When Hf on In's site next to Zn on Ga's site in InGaZnO4 in P2/m (Ga and Zn ordered in rows, charge +1, spin 1/2, on the In site with 6 O at a mean 2.19 Å, about Cs symmetry, nucleus: Zn with 4 O at 1.96 to 1.99 Å, part of the defect, 2.64 Å from the atom with the most spin) is calculated with HSE06 hybrid DFT (remark: the isotropic part lacks core polarization), the ⁶⁷Zn isotropic hyperfine interaction A<sub>iso</sub> is -12.1 MHz and the Zn-67 anisotropic HFCC A<sub>dip</sub> (A∥ = A<sub>iso</sub> + 2A_dip) is 1.15 MHz.
We ran r2SCAN on HSE06 geometries on the complex formed by an O atom occupying a N lattice site and a S atom occupying a N lattice site in 2H-aluminium nitride (charge +1, spin 1/2, about C1 symmetry, nucleus: Al with 2 N at 1.86 to 1.87 Å, 1 O at 1.97 Å and 1 S at 2.28 Å, with the most spin) (remark: this charge is never the stable one; the isotropic part lacks core polarization) and found that its isotropic hyperfine parameter a for ²⁷Al is 406 MHz and its axial part b of the aluminum-27 hyperfine interaction (A∥ = A<sub>iso</sub> + 2b) is 30.2 MHz.
When a neutral Bi atom on Ge's site in clean germanium (001) 2×1 surface under an equibiaxial in-plane strain of −3.0% (in-plane supercell area 1.20 nm²) is calculated with HSE06-D3(BJ)//r2SCAN+rVV10 (remark: r2SCAN+rVV10 missed its lab check), the segregation energy from the ninth to the second atomic layer, negative if favourable is -0.88 eV, the E<sub>seg</sub>(9→3), inter-row site, negative = favourable is -0.47 eV, the E(layer 4, between dimer rows) − E(layer 9) is -0.44 eV, the segregation energy from layer 9 to layer 4 (beneath a dimer row), negative if favorable is -0.35 eV and the ΔE<sub>seg</sub> (L9 → L6), <0 favourable is -0.21 eV.
We ran HSE06 hybrid DFT on a Bi atom occupying a Hf lattice site in hafnium(IV) silicate in I4<sub>1</sub>/amd, no. 141 (charge 0, spin 1/2, about D2d symmetry, nucleus: Hf with 8 O at 2.09 to 2.26 Å, 6.6 Å from the atom with the most spin, mean of 4 alike) (remark: the isotropic part lacks core polarization) and found that its ¹⁷⁷Hf isotropic hyperfine parameter a<sub>iso</sub> is 3.50 MHz and its dipolar ¹⁷⁷Hf hyperfine coupling constant T (A∥ = a<sub>iso</sub> + 2T) is 0.33 MHz.